Computed values

orthorhombic ThY₃As₄ (201) (#65) / r2SCAN+rVV10 / surface energy: 0.9 J/m²
tetragonal InMg₂CuS₄ (#121) / hybrid DFT (HSE06) / theoretical least direct gap: 2.44 eV
monoclinic AlCdCuTe₃ (#9) / DFT (r2SCAN) / magnetic moment: 0.0 μB per atom
rhombohedral GaY₂₄La₇O₄₈ (#148) / hybrid DFT (HSE06) / formation energy: -3.6 eV per atom
orthorhombic Ta₁₆CrMg₇O₄₈ (100) (#69) / DFT-PBEsol / surface energy: 1.1 J/m²
orthorhombic K₂HoMoO₈P (#73) / DFT (r2SCAN) / density: 4.06 g/cm³ / energy above competing phases: -15 meV/atom
tetragonal Pt₅MgSb (#123) / DFT (r2SCAN) / volume: 17 Å³ per atom
monoclinic SnY₃Se₂ (131) (#12) / DFT (r2SCAN) / work function: 3.2 eV